Simulation summary

## HfNi3P2 (space group No. 12)
r2SCAN results
shear modulus G: 82 GPa
Young modulus: 218 GPa

## Ca2ZnS3 (space group No. 9)
r²SCAN+rVV10, without spin-orbit coupling, over all directions results
electron band mass: 0.61 m0

## Th2Mn12P7 (space group No. 174), (21-30) facet
r2SCAN results
surface energy σ: 1.5 J/m2

## FeSn(BO3)2 (space group No. 148)
r²SCAN+U results
magnetic moment per atom: 0.0 μB per atom

## MgMoO4 (space group No. 2), spin polarization neglected
r2SCAN results
density: 4.70 g/cm3
atomisation energy per atom: 5.59 eV/atom

## NiFeV4O12 (space group No. 10)
r2SCAN results
remark: the magnetic order is undecided
maximum on-site magnetic moment: 3.36 μB
saturation magnetization: 0.35 T
absolute spin polarisation at the Fermi level: 100 %
FM stabilisation energy against the most favourable competing order: -1 meV per magnetic atom

## PdTe2 (space group P-3m1)
r²SCAN+rVV10 results
E_exfol: 39.2 meV/Å^2

## Zn3BeS4 (space group No. 121)
r2SCAN results
density: 3.81 g/cm3
decomposition energy ΔEd (compound minus competing phases): 12 meV atom⁻¹
atomisation energy per atom: 3.53 eV/atom

## ScNiZn (space group Cmcm)
r²SCAN+rVV10 results
V/N: 15 Å³ per atom

## Zn2Mn3O8 (space group C2/m), neutral O vacancy, O-rich
r2SCAN results
energy of formation: 3.3 eV

## Ga2MoO6 (space group P42/mnm), (001) surface, on: cation
r²SCAN+rVV10 results
CO adsorption energy at a metal or metalloid cation site: -0.61 eV

## PmCd2Sn (space group No. 123), (113) facet
r2SCAN results
work function φ: 3.5 eV

## Hf3ZrN (space group No. 8)
r2SCAN results
formation energy from the elements: -0.8 eV/atom

## Sb3AsTe6 (space group No. 8)
r²SCAN+D4 results
computed smallest direct bandgap minus fundamental bandgap of an isolated layer: 0.20 eV
depth of the highest occupied state below the vacuum level in an isolated layer: 4.91 eV
vacuum-level shift from one side of a freestanding layer to the other: 0.01 eV
computed bandgap difference ΔEg (isolated layer minus bulk crystal): 0.27 eV
net magnetic moment per unit area of a freestanding monolayer: 0 μB per nm²

## Ba4HfO6 (space group No. 167), K on the Ba site (K_Ba)
the study of a defect (r²SCAN, against HSE06's band edges, with one trapped carrier's self-interaction removed) results
impurity formation energy for a Fermi level at the center of the band gap: -1.33 eV

## FeGa8Si7O28 (space group No. 1), (11-1) facet
r2SCAN results
remark: may be polar
surface energy σ: 1.1 J/m2